Computed values

DFT-r2SCAN predicts that Mg2HfFeRh4 (space group P4/mmm) has a density of states within about 0.4 eV of the Fermi level of 0.254 states/eV per atom, a spin polarisation near the Fermi level of 2.48 % and a largest spin moment on one atom of 3.432 μB.

BEEF-vdW predicts that Ti2RhPdGa2 (space group P-6m2) has a density of states within about 0.4 eV of the Fermi level of 0.614 states/eV per atom.

mBEEF predicts that Ti3VN4 (space group Cmmm) has a density of states within about 0.4 eV of the Fermi level of 0.481 states/eV per atom.

MS-B86bl predicts that a neutral Tl vacancy in LiTl2TiCl6 (space group R-3) (40-atom cell) has a density of states within about 0.4 eV of the Fermi level of 0.196 states/eV per atom, a spin polarisation near the Fermi level of 95.82 %, a net spin moment of the cell of 3 μB and a largest spin moment on one atom of 0.799 μB.

DFT-PBEsol predicts that Sc2Fe3Al (space group P6_3/mmc) has a density of states within about 0.4 eV of the Fermi level of 0.924 states/eV per atom, a spin polarisation near the Fermi level of -11.44 % and a largest spin moment on one atom of 1.410 μB.

DFT-PBEsol predicts that a germanium substitutional on aluminum (site 2 of 2) in Sc12InAl3 (space group P4/mmm) (sublattice concentration 1/6) has a density of states within about 0.4 eV of the Fermi level of 1.324 states/eV per atom.

DFT (LDA) gives neutral interstitial indium in Ti5In3 (space group Cmmm) (supercell of 32 atoms) a density of states within about 0.4 eV of the Fermi level of 1.169 states/eV per atom.

DFT-r2SCAN predicts that TiAg2Al9 (space group P4/mmm) has a density of states within about 0.4 eV of the Fermi level of 0.395 states/eV per atom.

DFT-PBEsol gives a neutral yttrium monovacancy in Y3Ir2NiAl3 (space group P31m) (supercell of 27 atoms) a density of states within about 0.4 eV of the Fermi level of 0.607 states/eV per atom.

DFT-PBEsol gives Ta5Mo (space group P4/mmm) a density of states within about 0.4 eV of the Fermi level of 1.126 states/eV per atom.

HISS gives 2Ha-tantalum diselenide a density of states within about 0.4 eV of the Fermi level of 0.533 states/eV per atom.

DFT (LDA) gives a gallium substitutional on indium in La7In (space group Fm-3m) (sublattice concentration 1/4) a density of states within about 0.4 eV of the Fermi level of 1.294 states/eV per atom.

DFT-PBEsol gives a calcium substitutional on strontium in SrRu2GeP (space group I4mm) (20% Ca-doped) a density of states within about 0.4 eV of the Fermi level of 0.466 states/eV per atom.

DFT-PBEsol predicts that a neutral H interstitial in Y3PtGa3 (space group P-1) (28-atom cell) has a density of states within about 0.4 eV of the Fermi level of 0.674 states/eV per atom.

DFT-HSE06 predicts that Hf5Zn2Ga (space group I4/mmm) has a density of states within about 0.4 eV of the Fermi level of 0.664 states/eV per atom.

DFT-PBEsol predicts that a neutral zirconium monovacancy (15-fold site) in Zr10FeSb5 (space group C2) (supercell of 32 atoms) has a density of states within about 0.4 eV of the Fermi level of 0.897 states/eV per atom, a spin polarisation near the Fermi level of 0.62 %, a net spin moment of the cell of 2.638 μB and a largest spin moment on one atom of 1.717 μB.

OFR2 predicts that a molybdenum substitutional on manganese in TaMnCo2 (space group Fm-3m) (sublattice concentration 1/8) has a density of states within about 0.4 eV of the Fermi level of 0.530 states/eV per atom, a spin polarisation near the Fermi level of 59.84 %, a net spin moment of the cell of 45.98 μB and a largest spin moment on one atom of 3.535 μB.

DFT-r2SCAN predicts that W3MoSi8 (space group P4/mmm) has a density of states within about 0.4 eV of the Fermi level of 0.102 states/eV per atom.

DFT-r2SCAN gives an aluminum substitutional on platinum in V7Pt (space group Im-3m) (sublattice concentration 1/4) a density of states within about 0.4 eV of the Fermi level of 1.177 states/eV per atom.

DFT-HSE06 gives a neutral Ga vacancy in Pt2CuGa (space group I4/mmm) (32-atom cell) a density of states within about 0.4 eV of the Fermi level of 0.227 states/eV per atom.

DFT-r2SCAN predicts that NiPtAgCuAl4 (space group Pmm2) has a density of states within about 0.4 eV of the Fermi level of 0.287 states/eV per atom and an energy of mixing from Pt2AgCuAl4 and Ni2AgCuAl4 in the Pmm2 structure of 12.67 meV/atom.

DFT (LDA) predicts that CaAu5GaGe (space group Imm2) has a density of states within about 0.4 eV of the Fermi level of 0.371 states/eV per atom.

r2SCAN+rVV10 predicts that a neutral titanium monovacancy (10-fold site) in Ti3Te2 (space group I4/mmm) (supercell of 45 atoms) has a density of states within about 0.4 eV of the Fermi level of 0.741 states/eV per atom.

DFT-r2SCAN gives a vanadium substitutional on titanium in TiNi4Cu3 (space group Fmmm) (sublattice concentration 1/4) a density of states within about 0.4 eV of the Fermi level of 0.647 states/eV per atom.